## HfZrO4 (Pc, #7), C_O–Sr_Hf center, polar orthorhombic phase, Hf and Zr in alternate (001) planes, charge +1, spin 1/2, on the O site with 2 Hf and 2 Zr at a mean 2.19 Å, about C1 symmetry, nucleus: Sr with 7 O at 2.26 to 3.08 Å, part of the defect, 3.13 Å from the atom with the most spin
HSE06 hybrid DFT results
remark: this charge is never the stable one; the isotropic part lacks core polarization
isotropic ⁸⁷Sr hyperfine coupling constant: 0.57 MHz
b(⁸⁷Sr) (hyperfine convention A∥ = a + 2b): -0.07 MHz

## 3C-SiC, Mg_Si, 3C, q = 0, S = 1, ~C_3v
DD-PBE0 on HSE06 geometries results
remark: such values missed their lab check; not corrected for spin contamination
spin-spin contribution to the zero-field splitting D: 1528 MHz
unsigned ZFS E value (electron spin dipolar term only): 0.00 MHz

## Si(100) (2×1) surface with two H per dimer, one on each dimer atom, reaction Si-H* + CoCp2 → Si-C5H5* + CoH(C5H5) (ligand's swap with surface hydrogen), A = 1.18 nm² per surface cell
rev-vdW-DF2//r2SCAN+rVV10 results
remark: not checked against measurements; a spin crossing wasn't calculated
forward reaction barrier from the adsorbed state: 1.39 eV
energy of the transition state above the separated reactants: 0.82 eV
reverse barrier height with respect to an intermediate: 0.50 eV
overall energy barrier including desorption (largest rise from any state to a later one): 2.89 eV

## MgZnSe2 (P-4m2, #115), Ir_Mg, chemically ordered alloy
DD-RSH-CAM results
remark: a charge may not be stable
upper limit of the stable charge-state range: 3 e

## HfSiO4 (I41/amd), Pb on Hf's site
DD-RSH-CAM results
remark: a charge may not be stable
emission linewidth at 300 K for hole capture by the -1 charge state: 0.77 eV

## Si2N2O (Cmc21), F on O's site next to P on Si's site, charge -1, spin 1/2, about C1 symmetry, nucleus: P with 3 N at 1.74 to 2.13 Å and 1 Si at 2.49 Å, part of the defect and with the most spin
DD-PBE0 on HSE06 geometries results
remark: this charge is never the stable one
spin density integrated over the atom's Voronoi cell: 0.443 electrons

## amorphous AlF3, ligand transfer F* + Sn(acac)2 → acac* + SnF(acac), which hands acac to a top Al atom (originally bonded to 5 F), 1.39 nm² cell
ωB97M-V//r2SCAN+rVV10 results
remark: not checked against measurements; one site of one small amorphous model
adsorption energy E_ads prior to reaction, with negative values for exothermic adsorption: -2.36 eV
reaction energy at infinite separation of both reactants and products: -0.64 eV
energy of the adsorbed product state with respect to the separated reactants: -1.38 eV
desorption energy of the volatile product: 0.73 eV

## Sb:MgZnO2 (Pmc2₁) at [Sb] = 6.6×10²⁰ cm⁻³, i.e. 3.12% of the Zn sites, chemically ordered alloy, neutral supercell dopants, host r2SCAN lattice constants, m site symmetry, SOC neglected
LAK on r2SCAN geometries results
remark: not checked against measurements; another form is close in energy, and other methods may prefer it
band velocity at E_F normalised to the undoped value after correction for band folding by the dopant array: 0.90
spectral weight of the unfolded band at the Fermi surface: 85 %
relative Sb weight in the band's Fermi-surface states: 4.9 %
host band weight on the substitution site before doping (at the Fermi surface): 1.0 %

## amorphous InGaZnO_x (In/Ga/Zn molar ratio 10/1/1), O atom (bonded to 3 In and 1 Zn at 1.96 to 2.18 Å), undefected host, quenched structure no. 6
LAK on r2SCAN geometries results
remark: such values missed their lab check; a learned potential made the glass
¹⁷O NMR quadrupolar coupling parameter C_Q: -2.60 MHz

## 3-atom Al cluster on TiN(111) terminated by a complete F layer at the positions of the next N layer, most stable configuration found, no reaction with the surface
DFT (PBEsol) results
remark: the same calculation in r2SCAN+rVV10 missed its lab check; rests on an intact structure that is metastable against reacting with the surface; an idealized termination
formation energy per atom relative to the bulk metal: 2.20 eV
cluster binding energy per atom with respect to atoms in vacuum (> 0 if bound): 1.61 eV

## SiO2(101) (α-cristobalite, 4.9 single silanols/nm²), reaction O-H* + Al(OMe)3 → O-Al(OMe)2* + MeOH (first ligand exchange), in-plane supercell area of 1.63 nm²
HSE06-D3(BJ)//r2SCAN+rVV10 results
remark: r2SCAN+rVV10 missed its lab check on barriers
barrier height ΔE‡ referenced to the adsorbed reactant state: 0.29 eV
ΔE_TS (vs. separated reactants): -1.64 eV
ΔE‡_rev (adsorbed products → TS): 1.02 eV
overall energy barrier including desorption (largest rise from any state to a subsequent one): 1.07 eV

## wurtzite ZnO(10-10), hydroxylated with 3.0 nm⁻² terminal OH, 3.0 nm⁻² bridging OH and 3.0 nm⁻² H2O, reaction O-H* + Si2Cl6 → O-Si(SiCl3)Cl2* + HCl (first ligand exchange; SiCl3 = trichlorosilyl), A = 1.34 nm² per surface cell
RPBE//r2SCAN+rVV10 results
remark: not checked against measurements; that state lies past the path's highest saddle
E_ads of the unreacted molecule (negative = bound): 0.76 eV